Calculated properties

r2SCAN predicts that wurtzite ZnO with Ca on 25% of the cation sites ((0001) film at -2% biaxial strain, one quasi-random Zn36Ca12O48 cell, single domain) (remark: not checked against measurements) has an elastic tensor component C<sub>11</sub> of 170 GPa, an elastic tensor component C<sub>12</sub> of 113 GPa, an elastic tensor component C<sub>13</sub> of 104 GPa, an elastic tensor component C<sub>33</sub> of 168 GPa and an elastic tensor component C<sub>44</sub> of 27 GPa.

r2SCAN predicts that polar orthorhombic (Pca21) Hf0.75Zr0.25O2 with Si on 6.25% of the cation sites (stress-free, one quasi-random Hf23Zr7Si2O64 cell, single domain, axis 1 the long one and 3 along the polarization as counted from fluorite) (remark: not checked against measurements) has an elastic tensor component C<sub>11</sub> of 249 GPa, an elastic tensor component C<sub>22</sub> of 387 GPa, an elastic tensor component C<sub>33</sub> of 364 GPa, an elastic tensor component C<sub>23</sub> of 134 GPa, an elastic tensor component C<sub>13</sub> of 55 GPa and an elastic tensor component C<sub>12</sub> of 112 GPa.